compound; space group; case; method; result
Fe2Pt; Fd-3m; neutral Fe-on-Pt antisite, 24-atom cell; MS-PBEl; "density of states within about 0.4 eV of the Fermi level 0.680 states/eV per atom; spin polarisation near the Fermi level -32.19 %; net spin moment of the cell 49.1 μB; largest spin moment on one atom 3.121 μB"
YCu6Ge2; P4/mmm; neutral vacant Cu site (Va(Cu)) (14-fold site), supercell size: 36 atoms; DFT-LDA; density of states within about 0.4 eV of the Fermi level 0.335 states/eV per atom
TiVS2; P-31m; -; WC; density of states within about 0.4 eV of the Fermi level 0.758 states/eV per atom
Hf3Au2CuAl3; P31m; neutral Al on the Hf site (Al(Hf)), supercell size: 27 atoms; HSE12; density of states within about 0.4 eV of the Fermi level 0.249 states/eV per atom